Computed values

When the (100) surface of Ag2AlBSe4 in I-4 (8.6 Å film) is calculated with mBEEF, the electron affinity is 4.52 eV.
We ran HSE06 on the (11-20) surface of InAl3P2Sb2 in P3m1 (6.3 Å film) and found that its electron affinity is 4.28 eV.